Simulation summary

formula & space group & system & functional & remark & result & lab value \\
\hline
Ge3 Pt1 S4 Se2 Te2 & No. 1 & - & rVV10 & - & enthalpy of formation -0.2 eV/atom & - \\
Hg1 Pt1 Ti1 & No. 129 & - & DFT-LDA & - & cell volume per atom 17 Å^3/atom & - \\
ordered GaAs0.8Sb0.2 & No. 8 & - & vdW-DF2 & - & theoretical VBM–CBM gap 0.0 eV & - \\
Li5 O5 Ta1 & No. 12 & - & DFT (PBEsol) & - & cell volume per atom 10 Å^3/atom & - \\
divanadium trisulfide & No. 167 & under 4 GPa & r2SCAN meta-GGA & - & cell length a 5.619 Å; unit-cell edge length c 16.57 Å; D_calc 4.356 g/cc; average nearest-neighbor distance ⟨dNN⟩ 2.307 Å & V2S3 (phase not stated) at ambient pressure: density 4.7 g/cm³ (288 to 298 K) \\
calcium zinc oxysulfide & No. 186 & uniaxially strained by -1.5% along [11-20] & r2SCAN+D3(BJ) & - & lowest q = 0 optical phonon frequency ν_opt (minus sign if imaginary) 72.43 1/cm; ⟨ε∞⟩ 4.453; static refractive index n(0) averaged over directions 2.110 & - \\
HfThCl8 & I-4m2 & +1.5% biaxial strain in the (110) plane, other dimensions held & DFT (PBEsol) & - & lowest q = 0 optical phonon frequency ν_opt (minus sign if imaginary) 41.56 1/cm; ⟨ε∞⟩ 4.145; static refractive index n(0) averaged over directions 2.036 & - \\
In1 Pt5 & No. 189 & - & DFT (PBEsol) & - & cell volume per atom 16 Å^3/atom & - \\
Ag2 Ge1 Hg1 S1 Se2 Te1 & No. 1 & - & HSE06 hybrid DFT & - & theoretical VBM–CBM gap 0.8 eV & - \\
Se2 Te1 & No. 5 & -1.5% equibiaxial strain in (010) & r2SCAN+D3(BJ) & - & D_calc 5.544 g/cc; strain along the (010) plane normal 1.829 % & - \\
As4 Pd4 Zr3 & No. 121 & - & DFT (PBEsol) & - & hole eff. mass (directional harmonic avg.) 0.361 m_0; isotropic shear modulus μ (Hill approximation) 38.48 GPa; Hill-averaged Young's modulus 104.3 GPa; elastic stiffness constant C11 151.4 GPa; elastic stiffness constant C12 103.7 GPa & - \\
LuScIn2N4 & Cmmm & - & TM & doubtful: the gap is so narrow that the bands may be inverted & electron band mass 0.06 m_0 & - \\
In3Ga4P4As3 & R3m & - & r2SCAN+rVV10 & - & enthalpy of formation -0.4 eV/atom & - \\
rutile WO2 & P42/mnm & - & TM & - & D(E) averaged from about 0.4 eV below to about 0.4 eV above EF 0.278 states/eV per atom & - \\
ordered Rh5Zn0.5Cd0.5 & No. 139 & - & DFT (PBEsol) & - & longitudinal acoustic velocity (polycrystalline average) 5.813 km s⁻¹; transverse sound velocity vt of the polycrystalline aggregate 3.183 km s⁻¹; ΘD (elastic) 439.6 K & - \\
As1 B5 P3 Sb1 & No. 160 & - & PET-OMat-S (machine-learned potential) & - & compression modulus 133 GPa & - \\